Simulation summary

crystal	symmetry	case	lab value	method	remark	result
ordered PbCdS1.5Te0.5 (010)	Cm, no. 8	6.1 Å film	-	r2SCAN	doubtful: the cells may differ in a second way, such as a distortion that only some of them made, so their differences needn't come from the stated change	surface energy 0.30 J m⁻²
Pd-Ag-Zn compound Pd3AgZn	C2/m, no. 12	Li atom occupying an Ag lattice site (Li_Ag), 1 in 6	-	r2SCAN	-	lattice parameter along the a axis 14.76 Å; cell parameter along the b axis 2.865 Å; unit-cell parameter c 7.269 Å; average nearest-neighbor distance at the 12-coordinate dopant site 2.811 Å; volume change per atom -0.764 %
Ti2Ta2Zn	Fmmm	(100) surface, 3.5 Å film	-	HSE06	-	calculated band gap Eg 0.00 eV
Co-Cu-Al compound Co3CuAl4	P4/mmm, no. 123	neutral Co vacancy (V_Co) (site 2 of 2), 32-atom cell, from the pure elements	-	MS-B86bl	doubtful: it includes the strain energy of another functional's geometry	formation enthalpy 1.50 eV
Ag-In-Sn compound Ag3In4Sn	P3m1, no. 156	neutral Sn-on-Ag antisite defect (Sn_Ag) (site 1 of 3), 32-atom cell	-	r2SCAN	-	electronic DOS in a window of about ±0.4 eV centered on the Fermi energy 0.388 states/eV per atom
Mg-Mn-Rh-Pt compound MgMnRhPt	F-43m, no. 216	-	-	PBEsol	-	average volume per atom 14.2 A^3/atom
8H-ZnS	-	Re atom occupying a Zn lattice site (Re_Zn) (site 2 of 4), 1 in 24	undoped ZnS (8H, P63mc): band gap 3.83 eV	BEEF-vdW	-	calculated largest gap near EF 0.943 eV; calculated E_gap (HOMO-LUMO) 0.260 eV
Mg-Ga compound Mg3Ga	Pm-3m, no. 221	(111) face, 5.0 Å film	-	LDA	doubtful	electronic DOS in a window of about ±0.2 eV centered on the Fermi energy 0.414 states/eV per atom
ordered Mg0.25Cd0.25Zn0.5O	I-4, no. 82	-	-	HISS	-	calculated largest gap near EF 3.387 eV; calculated E_gap (HOMO-LUMO) 3.387 eV
16H polytype of CdI2	P63mc, no. 186	free-standing 2D crystal, 1 layer	-	HLE16	-	VBM depth below vacuum 8.06 eV
Cs2OsCl5Br	I4mm, no. 107	-	-	SevenNet-l3i5 (machine-learned potential)	-	average volume per atom 33.9 A^3/atom
HfTiN2	I41/amd	neutral Ti vacancy, 32-atom cell	-	r2SCAN	-	average outward relaxation of the first-neighbor shell around the defect 0.091 Å; largest displacement of a host atom 0.095 Å
TiFe7	Im-3m	neutral Fe vacancy (next to 8 Fe), 32-atom cell, Ti-rich	-	PBEsol	doubtful	formation enthalpy 2.77 eV
In3Al3As2Sb4	Cm, no. 8	Te atom occupying a Sb lattice site (Te_Sb) (site 4 of 4), 25% Te	-	r2SCAN	-	lattice parameter along the a axis 19.31 Å; cell parameter along the b axis 4.396 Å; unit-cell parameter c 8.935 Å; average nearest-neighbor distance at the 4-coordinate dopant site 2.854 Å; volume change per atom 1.976 %
calcium bismuth antimonide (Ca4Bi2Sb)	I-42d, no. 122	Cd atom occupying a Bi lattice site (Cd_Bi), 1 in 8	-	HSE06	-	electronic DOS in a window of about ±0.4 eV centered on the Fermi energy 0.331 states/eV per atom
PdFe4Ni2	P-1	-	-	r²SCAN+rVV10	-	electronic DOS in a window of about ±0.4 eV centered on the Fermi energy 0.696 states/eV per atom; spin polarization near EF -62.45 %; largest single-site spin moment (m_max) 3.048 μ_B